Simulation summary

[HSE06 on r2SCAN geometries] amorphous indium-zinc oxide (1:1 In:Zn), O atom (bonded to 2 In and 2 Zn; 2.58 Å from the defect) at an O vacancy (charge +2; the missing O was bonded to 3 In and 1 Zn; nearest metals In at 2.0 Å, Zn at 2.2 Å, In at 2.4 Å, In at 2.5 Å and In at 3.5 Å) (remark: such values missed their lab check; a learned potential made the glass): electric quadrupole coupling constant C_Q of the O-17 nucleus = 2.77 MHz
[HSE06 on r2SCAN geometries] a-In–Ga–Zn–O with cation ratio In:Ga:Zn = 3:1:2, O atom (bonded to 2 In, 1 Ga and 1 Zn; 3.84 Å from the defect) at an O vacancy holding one H (charge -1; as H on metal; the missing O was bonded to 1 In and 3 Zn; nearest metals Zn at 1.7 Å, Zn at 1.9 Å, In at 2.0 Å, Zn at 2.1 Å and Zn at 3.3 Å) (remark: such values missed their lab check; a learned potential made the glass; it may ionize in a larger cell; metals trap two of the electrons, and in HSE06 such forms are almost never as stable as charge +1): electric quadrupole coupling constant C_Q of the O-17 nucleus = 3.06 MHz
[HSE06 on r2SCAN geometries] glassy Ga2O3, O atom (bonded to 4 Ga; to 3 Ga without the defect; 3.26 Å from the defect) at interstitial H (charge -1; as a hydroxyl; nearest metals Ga at 2.5 Å, Ga at 2.5 Å, Ga at 2.8 Å, Ga at 2.9 Å and Ga at 3.1 Å) (remark: such values missed their lab check; a learned potential made the glass; metals trap two of the electrons): electric quadrupole coupling constant C_Q of the O-17 nucleus = 4.08 MHz
[HSE06 on r2SCAN geometries] a-In–Ga–Zn–O with cation ratio In:Ga:Zn = 2:1:3, O atom (bonded to 1 In, 1 Ga and 1 Zn; 2.69 Å from the defect) at interstitial H (charge -1; as H on metal; nearest metals Zn at 1.7 Å, Zn at 1.9 Å, Zn at 2.5 Å, Zn at 2.8 Å and Zn at 3.1 Å) (remark: such values missed their lab check; a learned potential made the glass; usually not the lowest form at this charge; includes a lasting rearrangement of the glass): electric quadrupole coupling constant C_Q of the O-17 nucleus = 4.49 MHz
[r²SCAN] amorphous gallium-zinc oxide (1:5 Ga:Zn), O atom (bonded to 4 Zn at 1.93 to 2.03 Å), defect-free, quenched sample 7 (remark: such values missed their lab check; a learned potential made the glass): electric quadrupole coupling constant C_Q of the O-17 nucleus = -1.85 MHz, quadrupolar asymmetry = 0.12
[r²SCAN] amorphous Ga-Zn oxide (Ga:Zn = 1:1), O atom (bonded to 1 Ga and 3 Zn; 2.60 Å from the defect) at an O vacancy (charge 0; the missing O was bonded to 1 Ga and 3 Zn; nearest metals Zn at 1.4 Å, Zn at 1.8 Å, Zn at 2.1 Å, Ga at 2.2 Å and Ga at 3.5 Å) (remark: such values missed their lab check; a learned potential made the glass; the sign means little, as η is near 1): electric quadrupole coupling constant C_Q of the O-17 nucleus = 2.50 MHz, quadrupolar asymmetry = 0.97
[r²SCAN] amorphous In-Ga-Zn oxide (In:Ga:Zn = 3:2:1), O atom (bonded to 2 In and 1 Ga at 1.85 to 2.19 Å), defect-free, quenched sample 6 (remark: such values missed their lab check; a learned potential made the glass): electric quadrupole coupling constant C_Q of the O-17 nucleus = 4.69 MHz, quadrupolar asymmetry = 0.89
[r²SCAN] a-In–Ga–Zn–O with cation ratio In:Ga:Zn = 5:1:6, O atom (bonded to 3 In; 3.56 Å from the defect) at interstitial H (charge -1; as H on metal; nearest metals Zn at 1.6 Å, In at 2.0 Å, In at 3.3 Å, In at 3.3 Å and Zn at 3.4 Å) (remark: such values missed their lab check; a learned potential made the glass; usually not the lowest form at this charge): electric quadrupole coupling constant C_Q of the O-17 nucleus = 4.85 MHz, quadrupolar asymmetry = 0.46